Simulation summary

DFT (LDA) gives 3R-MoS2 a calculated band gap of 0.71 eV. HISS+SOC predicts that Pb3Zn2Se5 (R3m) (on the lattice of Pb3Zn2S5) has a calculated band gap of 0.62 eV. r2SCAN+rVV10 gives MgMnP (P4/nmm) a calculated band gap of 0.00 eV. r2SCAN+D3(BJ) predicts that SrCuAgPbSSe3 (P1) has a calculated band gap of 0.18 eV. hybrid DFT (HSE06) predicts that LiHg2BSe4 (I-4) has a calculated band gap of 1.64 eV. hybrid DFT (HSE06) predicts that ordered AlP0.25As0.75 (R3m) (at 2 GPa) has a calculated band gap of 2.03 eV. HSE06+D3 gives HfS2 (R-3m) (+1% uniaxial strain along [0001]) a calculated band gap of 1.87 eV. Experimentally, unstrained HfS2 (P-3m1) has a band gap of 2.0 eV (indirect). LAK gives antiperovskite Ti3InN a calculated band gap of 0.00 eV. MS2 gives Nb2Pd (I4/mcm) (-0.8% biaxial strain in the (001) plane) a calculated band gap of 0.00 eV. PBE0 predicts that CuSi2P3 (Imm2) (at 6 GPa) has a calculated band gap of 0.90 eV. DD-r2SCANH gives Sc2GaAlN4 (C2/m) (at 4 GPa) a calculated band gap of 2.33 eV. SCAN+rVV10 predicts that PtRh3 (P4/mmm) has a calculated band gap of 0.00 eV. hybrid DFT (HSE06) gives Mn2OSe (P3m1) (at 1 GPa) a calculated band gap of 0.00 eV. r2SCAN+D3(BJ) predicts that C2SbO3 (C2/m) has a calculated band gap of 2.48 eV. DFT (r2SCAN) gives Sc6Ru2LiAg3 (I4mm) a calculated band gap of 0.00 eV. hybrid DFT (HSE06) predicts that Cd6MgTe7 (R3m) has a calculated band gap of 1.68 eV. DFT (r2SCAN) predicts that Nb2Co5Ni (Cmmm) has a calculated band gap of 0.00 eV. BEEF-vdW gives RhPtNiAl3 (P3m1) (-4.5% biaxial strain in the (0001) plane) a calculated band gap of 0.00 eV. HSE06+D3(BJ) predicts that Ti2WMoS2Se6 (Pmm2) (+1% biaxial strain in the (010) plane) has a calculated band gap of 0.00 eV. hybrid DFT (HSE06) predicts that Cu2HgBrCl2I (P1) (+1.6% biaxial strain in the (001) plane, other dimensions held) has a calculated band gap of 1.75 eV. hybrid DFT (HSE06) predicts that FrCdICl2 (P4/mmm) has a calculated band gap of 1.84 eV. r2SCANh predicts that Tl2MnSnS4 (I-42m) has a calculated band gap of 1.63 eV. GW (G0W0 from r2SCAN) gives In2Ga4PAs5 (Pmm2) (-2.4% uniaxial strain along [001]) a calculated band gap of 1.12 eV. DSH predicts that Rb2AcLaSe4 (P2/m) (on the lattice of K2AcLaSe4) has a calculated band gap of 3.85 eV. r2SCAN+SOC gives MgIn2SeSTe2 (P1) a calculated band gap of 1.47 eV. HSE12 predicts that CsNbO3 (R3m) (on the lattice of TlNbO3) has a calculated band gap of 4.66 eV. DFT (r2SCAN) gives Ru2Pt3Ag (P4/mmm) a calculated band gap of 0.00 eV. DFT (r2SCAN) predicts that RaPbWO6 (P312) has a calculated band gap of 1.65 eV. r2SCAN0 predicts that GaAl2NP2 (Imm2) (at 1.5 GPa) has a calculated band gap of 2.28 eV. HSE12s predicts that Ba4Mg2BiAsSb2 (Pm) has a calculated band gap of 0.96 eV. GW (G0W0 from PBEsol) predicts that K2GeCl6 (I4/m) has a calculated band gap of 4.59 eV. hybrid DFT (HSE06) predicts that AlGaTe3 (Cc) (-2% biaxial strain in the (100) plane) has a calculated band gap of 1.21 eV.